Simulation summary

[r²SCAN] TiGe [#44], fixed SnGe cell: DOS near EF (about ±0.2 eV) = 0.440 states/eV per atom, DOS spin polarization near EF = 49.29 %, maximum spin magnetic moment on a single atom = 1.360 μ_B
[AM05] RuB [#187], (10-10)-plane biaxial strain: -1%: DOS near EF (about ±0.2 eV) = 0.272 states/eV per atom, Fermi velocity averaged over the Fermi surface = 6.715 10⁵ m/s, E(ε) − E(0) = 4.771 meV per atom, average of the two in-plane principal stresses (tension taken as positive) = -7.575 GPa
[r2SCAN+SOC] Cu3Sn [#194], (0001)-plane biaxial strain: +1%: DOS near EF (about ±0.2 eV) = 0.280 states/eV per atom, E(ε) − E(0) = 1.587 meV per atom, average of the two in-plane principal stresses (tension taken as positive) = 1.751 GPa
[revTPSS] In4GaAsSb4 [#160]: DOS near EF (about ±0.2 eV) = 0.045 states/eV per atom
[HSE12s] MgZnRh2N2 [P4/mmm]: DOS near EF (about ±0.2 eV) = 0.491 states/eV per atom, Hill shear modulus = 71.47 GPa, modulus of elasticity (Hill average) = 188.5 GPa, C11 = 205.4 GPa, C12 = 90.18 GPa, C13 = 149.6 GPa
[mBEEF] Ti3Cu2 [#139]: DOS near EF (about ±0.2 eV) = 1.011 states/eV per atom
[MS0] Cu3Au-type Pt3Sn, (001)-plane biaxial strain: +1%: DOS near EF (about ±0.2 eV) = 0.304 states/eV per atom, Fermi velocity averaged over the Fermi surface = 3.366 10⁵ m/s, E(ε) − E(0) = 3.884 meV per atom, average of the two in-plane principal stresses (tension taken as positive) = 2.904 GPa
[optPBE-vdW] Ba4NiZn [#123]: DOS near EF (about ±0.2 eV) = 1.053 states/eV per atom
[r²SCAN] Mg2Nb2Ti [#139], fixed Mg2Hf2Ti cell: DOS near EF (about ±0.2 eV) = 1.296 states/eV per atom
[TM] BaPtCuZn [#160]: DOS near EF (about ±0.2 eV) = 0.442 states/eV per atom
[r2SCAN+SOC] Hf2Ta3Pt [R-3m]: DOS near EF (about ±0.2 eV) = 0.683 states/eV per atom
[PBEsol+SOC] Ta3W [#123]: DOS near EF (about ±0.2 eV) = 1.123 states/eV per atom
[DFT-LDA] SbSO [I4/mmm], +2% uniaxial strain along [110], other dimensions held: DOS near EF (about ±0.2 eV) = 0.125 states/eV per atom
[vdW-DF-C09] Pd2Pt2Al [#12]: DOS near EF (about ±0.2 eV) = 0.777 states/eV per atom
[r2SCAN+rVV10] VTi2SiC4 [#156], uniaxial strain ε = -1% along [11-20]: DOS near EF (about ±0.2 eV) = 0.315 states/eV per atom
[r2SCAN+SOC] MgCdPt2In2 [P-4m2]: DOS near EF (about ±0.2 eV) = 0.406 states/eV per atom
[r²SCAN] GaSb3STe5 [#160]: DOS near EF (about ±0.2 eV) = 0.111 states/eV per atom
[MS0] Sc2GeS [#166]: DOS near EF (about ±0.2 eV) = 0.258 states/eV per atom, Fermi velocity averaged over the Fermi surface = 4.983 10⁵ m/s
[OFR2] RuAl3 [#59]: DOS near EF (about ±0.2 eV) = 0.616 states/eV per atom
[vdW-DF3-opt1] CuSn4 [Ccce], +2% uniaxial strain along [010], other dimensions held: DOS near EF (about ±0.2 eV) = 0.445 states/eV per atom
[vdW-DF-C09] Ni3Zn3Al [#166] (remark: doubtful): DOS near EF (about ±0.2 eV) = 0.339 states/eV per atom
[LAK] CrMn2Ni [#123], [100] axis strained by +1.5%, remaining dimensions unchanged: DOS near EF (about ±0.2 eV) = 0.952 states/eV per atom, Fermi velocity averaged over the Fermi surface = 2.050 10⁵ m/s, DOS spin polarization near EF = -24.46 %, maximum spin magnetic moment on a single atom = 3.737 μ_B
[SG4] BaGa4Ge3 [#123]: DOS near EF (about ±0.2 eV) = 0.339 states/eV per atom
[v2-sregTM] SnPbSi [#156], fixed SnGeSi cell: DOS near EF (about ±0.2 eV) = 0.171 states/eV per atom